Computed values

1. cubic Ag3PO4(110)/monoclinic As2S3(010) interface: r2SCAN+rVV10 separation work 0.66 J/m2, closest atomic contact across the interface 2.48 Å, interface dipole Δ 0.72 eV
2. Pt(111)/ZrO2(−111) (baddeleyite structure) interface: r2SCAN+rVV10 with HSE06 band edges electron injection barrier 2.26 eV
3. trigonal Ti2O(0001)/TaN(11-20) [P-6m2] interface: r2SCAN+rVV10 separation work 4.96 J/m2, closest atomic contact across the interface 2.25 Å, work function difference (film minus the substrate) 0.07 eV
4. La on InGaP2(001): r2SCAN with HSE06 band edges (remark: this method failed a lab check: a barrier's change between two contacts on one III–V crystal; this method failed a lab check: a barrier's change between two nitrides or other such compounds on Si or Ge) electron injection barrier 0.16 eV, hole injection barrier 1.57 eV
5. amorphous Si0.8Al0.2N1.27/4H-SiC interface: r2SCAN with hybrid band edges (remark: a learned potential made the glass; this method failed a lab check: barrier for electrons) CBO (insulator relative to the semiconductor) 1.177 eV
6. LaSc0.25In0.75O3/Ba0.5Sr0.5HfO3 heterojunction, (001) orientation, at the in-plane lattice constant of Ba0.5Sr0.5HfO3: a dielectric-dependent hybrid+SOC valence band offset of the first layer with respect to the second layer 0.491 eV, calculated E_g(first layer) 5.405 eV, calculated E_g(second layer) 6.000 eV
7. Ni2In on β-Ga2O3(100): r2SCAN with HSE06 band edges (remark: this method failed its lab check) electron injection barrier -0.08 eV, hole injection barrier 4.26 eV
8. ErSi–α-Ga2O3(0001) interface: r2SCAN with HSE06 band edges (remark: this method failed its lab check; 4f levels left out) electron injection barrier 0.05 eV, hole injection barrier 4.58 eV
9. cubic HfW2(110)/tetragonal CuInS2(110) interface: r2SCAN+rVV10 (remark: this method failed a lab check: work of separation) separation work 3.28 J/m2
10. Ag3Sn–c-BN(110) interface: r²SCAN interface energy E_int 3.61 J/m2
11. trigonal Sc2C(0001)/tetragonal BaZrN2(001) interface: r2SCAN+rVV10 with HSE06 band edges (remark: this method failed a lab check: a barrier's change between two metals on one substrate) electron injection barrier 1.68 eV, hole injection barrier 0.30 eV
12. Pt substituting for Ti at the Ti5Si3(10-11)/Si(001) interface, 1.69 x 10^14 cm^-2: r²SCAN (remark: another sort of site lies lower; a nearly equal site gives another shift; the contact is strongly strained; an idealized interface; this method failed its lab check) E_seg (relative to bulk Ti5Si3) -0.03 eV